First-principles data

polar orthorhombic (Pca21) ZrO2 with Ce on 12.5% of the cation sites, (111) film at +2% biaxial strain, one quasi-random Zr28Ce4O64 cell
functional: r2SCAN+rVV10
average effective coordination number of Ce: 6.7
average bond length lav of Ce: 2.284 Å
average effective coordination number of Zr: 6.6
average bond length lav of Zr: 2.157 Å
average effective coordination number of O: 3.3
average bond length lav of O: 2.169 Å

tetragonal polymorph of HfO2 (P42/nmc) with cerium replacing 12.5% of the host cations, in-plane lattice fixed to the polar phase's (001) plane at 0% biaxial strain, most stable orientation of this phase, one Hf28Ce4O64 special quasirandom structure
functional: r2SCAN+rVV10
remark: the tetragonal cell is distorted, and is tetragonal only on average
average effective coordination number of Ce: 7.5
average bond length lav of Ce: 2.304 Å
average effective coordination number of Hf: 6.4
average bond length lav of Hf: 2.128 Å
average effective coordination number of O: 3.3
average bond length lav of O: 2.147 Å

m-phase HfO2 (P21/c) with a cerium content of 6.25% of all cations, in-plane lattice fixed to the polar phase's (001) plane at +1% biaxial strain, most stable orientation of this phase, one Hf30Ce2O64 special quasirandom structure
functional: r2SCAN+rVV10
average effective coordination number of Ce: 6.7
average bond length lav of Ce: 2.255 Å
average effective coordination number of Hf: 6.8
average bond length lav of Hf: 2.137 Å
average effective coordination number of O: 3.4
average bond length lav of O: 2.143 Å

monoclinic (P21/c) Hf0.5Zr0.5O2 with Ce on 6.25% of the cation sites, clamped to the polar phase's (001) plane at -2% biaxial strain, in its own lowest orientation, one quasi-random Hf15Zr15Ce2O64 cell
functional: r2SCAN+rVV10
average effective coordination number of Ce: 6.6
average bond length lav of Ce: 2.229 Å
average effective coordination number of Hf: 6.6
average bond length lav of Hf: 2.112 Å
average effective coordination number of Zr: 6.6
average bond length lav of Zr: 2.125 Å

tetragonal polymorph of ZrO2 (P42/nmc) with cerium replacing 6.25% of the host cations, in-plane lattice fixed to the polar phase's (111) plane at +3% biaxial strain, most stable orientation of this phase, one Zr30Ce2O64 special quasirandom structure
functional: r2SCAN+rVV10
remark: the tetragonal cell is distorted, and is tetragonal only on average
average effective coordination number of Ce: 7.2
average bond length lav of Ce: 2.301 Å
average effective coordination number of Zr: 6.3
average bond length lav of Zr: 2.146 Å
average effective coordination number of O: 3.2
average bond length lav of O: 2.155 Å

polar orthorhombic (Pca21) Hf0.5Zr0.5O2 with Ce on 12.5% of the cation sites, stress-free, one quasi-random Hf14Zr14Ce4O64 cell
functional: r2SCAN+rVV10
average effective coordination number of Ce: 6.7
average bond length lav of Ce: 2.269 Å
average effective coordination number of Hf: 6.8
average bond length lav of Hf: 2.137 Å
average effective coordination number of Zr: 6.7
average bond length lav of Zr: 2.149 Å